DFT results

r2SCAN+U+rVV10 predicts that Mn$_2$MgTeCl$_4$ (space group P$\bar{3}$m1, trigonal) has a theoretical energy gap of 1.7 eV. HSE06 gives TlI-type AgCl a theoretical energy gap of 1.9 eV. Experimentally, AgCl (Fm-3m) has a band gap of 3.2 eV (indirect). PBE gives NiPrGe (space group P6$_3$/mmc, hexagonal) (remark: 4f levels left out) a theoretical energy gap of 0.0 eV. HSE06 gives PtErSb (space group F$\bar{4}$3m, cubic) (remark: 4f levels left out) a theoretical energy gap of 0.7 eV.